We ran rev-vdW-DF2//r2SCAN+rVV10 on the ligand transfer O* + POCl3 → O-POCl2* + Cl*, which hands Cl to a top Si atom (originally bonded to 4 O) on amorphous SiO2 with 1.4 free OH per nm² (1.45 nm² cell) (remark: not checked against measurements; one patch of a glass that a learned potential made; the site is in a strained three-membered ring; the surface is metastable, as it has a lower form) and found that its adsorption energy before reaction (negative if bound) is -0.73 eV and its reaction energy (from the separated reactants to the product) is -1.68 eV.
When the etch step (*Si)Ge(OH)3 + H2O(g) → *SiH + Ge(OH)4(g) (H2O breaking the last Ge-Si back bond; once the site has reacted with 2 H2O) on H-terminated Si0.5Ge0.5(100)-(2×1) with one H per dimer atom (scission of the 2.39 Å bond at the Ge with starting bonds Ge-O 1.78, 1.79, 1.80 Å and Ge-Si 2.39 Å, in-plane cell area 1.22 nm²) is calculated with HSE06-D3(BJ)//r2SCAN+rVV10 with a ωB97M-V cluster correction (remark: not checked against measurements; one random arrangement of the alloy), the adsorption energy before reaction (negative if bound) is -0.43 eV.
When the etch step (*Si)2(*SiH)Si(NH2) + H2O(g) → (*Si)2Si(NH2)(OH) + *SiH2 (H2O breaking the Si-Si dimer bond) on Si(100)-(2×1) saturated with coadsorbed NH2 and H (one of each per dimer, NH2 in a same-side arrangement along the row) (1.18 nm² slab model) is calculated with RPBE//r2SCAN+rVV10 (remark: not checked against measurements), the adsorption energy before reaction (negative if bound) is -0.22 eV and the reaction energy (from the separated reactants to the product) is -0.25 eV.
We ran RPBE//r2SCAN+rVV10 on the ligand transfer F* + SiF2Cl2 → Cl* + SiF3Cl, which hands Cl to a top Hf atom (originally bonded to 5 F and 3 O) on fluorinated (-111)-oriented slab of monoclinic HfO2 with 18.3 × 10¹⁴ fluorine atoms per cm² (A = 1.31 nm² per surface cell) (remark: not checked against measurements; the starting site has a lower form; the surface is metastable, as it has a lower form) and found that its adsorption energy before reaction (negative if bound) is 0.49 eV, its reaction energy (from the separated reactants to the adsorbed products, before desorption) is 1.29 eV and its reaction energy (from the separated reactants to the separated products, in the surface's lowest form found) is 0.09 eV.
We ran r2SCAN+rVV10 on the reaction N-H* + Ti(OEt)4 → N-Ti(OEt)3* + EtOH (first ligand exchange) on β-Si3N4(0001) with 6.0 NH2 and 6.0 NH per nm² (1.50 nm² cell) (remark: not checked against measurements) and found that its adsorption energy before reaction (negative if bound) is -1.12 eV, its reaction energy (from the separated reactants to the separated products) is 0.08 eV, its reaction energy (from the separated reactants to the separated products, at the best site found) is -0.03 eV, its reaction energy (from the separated reactants to the adsorbed products, before desorption) is -0.60 eV and its desorption energy of the gaseous product is 0.68 eV.
We ran r2SCAN+rVV10 on the etch step (*Ge)(*GeH)GeCl2 + HCl(g) → (*Ge)GeCl3 + *GeH2 (HCl breaking the Ge-Ge chain bond; once the site has reacted with 1 HCl) on Ge(110) with a single hydrogen atom chemisorbed on each first-layer germanium atom (1.36 nm² slab model) (remark: not checked against measurements) and found that its adsorption energy before reaction (negative if bound) is -0.30 eV and its reaction energy (from the separated reactants to the product, at the best site found) is 0.66 eV.
We ran r2SCAN+rVV10 on the reaction O-H* + BMe3 → O-BMe2* + CH4 (first ligand exchange) on hydroxylated α-Al2O3(0001) surface with 15.3 nm⁻² of bridging OH (lateral cell size 1.37 nm²) (remark: not checked against measurements) and found that its adsorption energy before reaction (negative if bound) is -0.54 eV, its reaction energy (from the separated reactants to the separated products) is -1.28 eV, its reaction energy (from the separated reactants to the adsorbed products, before desorption) is -1.48 eV and its desorption energy of the gaseous product is 0.20 eV.
We ran HSE06-D3(BJ)//r2SCAN+rVV10 with a ωB97M-V cluster correction on the etch step (*C)3CH + HCl(g) → (*C)2CHCl + *CH (HCl breaking the C-C back bond) on diamond(111):H at one monolayer, one H bonded to each outermost C atom (0.88 nm² slab model) (remark: not checked against measurements) and found that its adsorption energy before reaction (negative if bound) is -0.14 eV.